HSE06 on r²SCAN geometries gives an O atom (bonded to 2 Ga and 1 Zn; 2.54 Å from the defect) at interstitial H (charge -1; as H on metal; nearest metals In at 1.9 Å, Zn at 2.1 Å, Ga at 2.1 Å, Zn at 2.3 Å and In at 3.1 Å) in amorphous-phase InGaZnO4 (remark: such values missed their lab check; a learned potential made the glass; usually not the lowest form at this charge) a quadrupole coupling C_Q of ¹⁷O of 3.49 MHz.